Crystal & Space group & Case & Functional & Remark & Result & lab value \\
\hline
Ba2TiSnO6 & Fm-3m & - & MACE-MPA-0 (machine-learned potential) & - & ΔH$_{f}$ -2.8 eV atom⁻¹ & - \\
hawleyite (CdS) & - & (1 1 0) slab, 4.1 Å film & GGA-PBE & - & computed direct gap E$_{g}$,dir 2.064 eV & bulk CdS (sphalerite, F-43m): band gap = 2.42 eV (298 K) \\
monoclinic Al$_{5}$Ga & C2/m & (1 0 0) slab, 18.1 Å film & GGA-PBEsol & doubtful: the k-mesh, or the interpolation on it, may be too coarse & surface energy σ 1.1 J m⁻² & - \\
orthorhombic ordered Ta$_{0.5}$Nb$_{0.5}$ & Cmmm & (1 0 0) slab, 9.8 Å film & GGA-PBEsol & - & DOS within ~0.2 eV of E$_{F}$ 0.899 states/eV per atom & - \\
GaAlAs2 & Pmc21 & (010) surface, 13.8 Å film & PBE0@PBE & - & computed band-gap energy 2.5 eV & - \\
C14 Al$_{2}$Zr & P6$_{3}$/mmc & (10-10) slab, 9.1 Å film & r²SCAN & - & electron work function 3.8 eV & - \\
CsCl-type GaCo & - & (1 1 0) slab, 6.1 Å film & r2SCAN+rVV10 & - & DOS within ~0.2 eV of E$_{F}$ 0.846 states/eV per atom & - \\
Bi2TeSe & R-3m & (11-20) surface, 9.4 Å film & GGA-PBEsol & - & computed band-gap energy 0.0 eV & - \\
PdNiGeSi & Pmn21 & - & GGA-PBE & doubtful & DOS within ~0.2 eV of E$_{F}$ 0.285 states/eV per atom & - \\
CuGaI4 & C2/m & sheet, 1 layer & PBE+D3(BJ) & - & cleaving energy 0.3 J m⁻² & - \\
orthorhombic GaIn$_{2}$AlAs$_{2}$Sb$_{2}$ & Pmm2 & - & PBE+D3(BJ) & doubtful: it includes the strain energy of another functional's geometry & ΔH$_{f}$ -0.1 eV atom⁻¹ & - \\
cubic SrTiO3 & Pm-3m & Bi substituting for Sr, 1 in 8 & GGA-PBEsol & - & unit cell dimension a 3.888 Å; average nearest-neighbor distance at the 12-coordinate dopant site 2.713 Å; relative change in volume per atom 0.095 % & - \\
tetragonal ordered ZnSe$_{0.8}$Te$_{0.2}$ & I-4m2 & (1 0 0) slab, 8.1 Å film & SevenNet-l3i5 (machine-learned potential) & - & surface energy σ 0.3 J m⁻² & - \\
rhombohedral ordered In$_{0.5}$Ga$_{0.5}$Te & R-3m & (11-20) slab, 4.2 Å film & GGA-PBEsol & - & surface energy σ 0.2 J m⁻² & - \\
monoclinic VBiSe$_{4}$ & P2/m & - & PBE+D3(BJ) & - & unit cell dimension a 5.524 Å; unit-cell parameter b 3.633 Å; c 6.940 Å; crystallographic density D$_{x}$ 6.878 g/cc; ∠(a, c) of the conventional cell 93.58 degrees; mean layer spacing 5.513 Å & - \\
Hf3CN2 & P6322 & - & PET-OMAD-S (machine-learned potential) & - & frequency of the lowest Γ-point optical mode (negative values denote imaginary frequencies) 120.2 cm⁻¹ & - \\
hexagonal PtSrAs & P6$_{3}$/mmc & (11-20) slab, 4.3 Å film & revPBE & doubtful & DOS within ~0.4 eV of E$_{F}$ 0.586 states/eV per atom & - \\
hexagonal ordered Ge$_{0.75}$Si$_{0.25}$ & P6$_{3}$mc & (10-10) slab, 3.5 Å film, hydrogen-capped & HSE06@PBE & - & ionization potential (IP) 5.3 eV & - \\
orthorhombic FeB$_{4}$ & Pnnm & (0 1 0) slab, 5.3 Å film & PET-OMat-S (machine-learned potential) & - & surface energy σ 3.9 J m⁻² & - \\
hexagonal Ga$_{2}$La & P6/mmm & (11-20) slab, 10.7 Å film & GGA-PBE & doubtful: it includes the strain energy of another functional's geometry & surface energy σ 1.2 J m⁻² & - \\
trigonal Sn$_{2}$AlAu & P-3m1 & - & GGA-PBEsol & - & atomic volume 23 Å3/atom & - \\
cubic BiPb & Fm-3m & (0 0 1) slab, 6.4 Å film & WC & - & computed band-gap energy 0.0 eV & - \\
trigonal GeSi$_{3}$C$_{3}$Sn & P3m1 & Ga on the Ge site (Ga$_\text{Ge}$), 1 in 4 & RPBE & doubtful: it includes the strain energy of another functional's geometry & substitution energy E$_{sub}$ -0.1 eV & - \\
cubic SrH$_{2}$ & Fm-3m & (1 1 0) slab, 8.3 Å film & MS2 & - & ionization potential (IP) 3.7 eV & - \\
trigonal Cs3Sb2Br9 & P-3m1 & Mg substituting for Sb, 25% Mg & revPBE+D3(BJ) & doubtful & M$_{tot}$ per cell 0.060 Bohr magnetons; maximum local spin moment 0.007 Bohr magnetons & - \\
monoclinic ordered Ge$_{0.75}$Si$_{0.25}$O$_{2}$ & C2/m & Bi on the Ge site (Bi$_\text{Ge}$) (site 2 of 2), 11.1% Bi & GGA-PBEsol & doubtful & M$_{tot}$ per cell 0.925 Bohr magnetons; maximum local spin moment 0.221 Bohr magnetons & - \\
InGaAsSb & P3m1 & (11-20) surface, 6.6 Å film & GGA-PBEsol & - & computed direct gap E$_{g}$,dir 1.141 eV & - \\
GaAlP2 & R3m & S substituting for P (next to 3 Al and 1 P), 1 in 14 & GGA-PBE & - & M$_{tot}$ per cell 0.996 Bohr magnetons; maximum local spin moment 0.241 Bohr magnetons & - \\
monoclinic ordered InTe$_{0.5}$Se$_{0.5}$ & Cm & - & PBE+D3(BJ) & - & unit cell dimension a 17.22 Å; unit-cell parameter b 4.195 Å; c 13.03 Å; crystallographic density D$_{x}$ 5.600 g/cc; mean NN distance 2.727 Å; ∠(a, c) of the conventional cell 124.5 degrees & - \\
covellite CuS & P6$_{3}$/mmc & (0001) slab, 21.6 Å film & PBE+D4 & - & DOS within ~0.2 eV of E$_{F}$ 0.250 states/eV per atom & - \\
In$_{8}$Se$_{4}$TeS$_{3}$ & - & 2D sheet & HSE & doubtful: it includes the strain energy of another functional's geometry & enthalpy of mixing from the two-dimensional end members In$_{2}$SeS and In$_{2}$SeTe of the same structure type -3.362 meV per atom & - \\
tetragonal ordered AlP$_{0.8}$As$_{0.2}$ & I-4 & (1 0 0) slab, 17.4 Å film & HSE06@PBE & - & conduction band minimum below the vacuum level 4.4 eV & - \\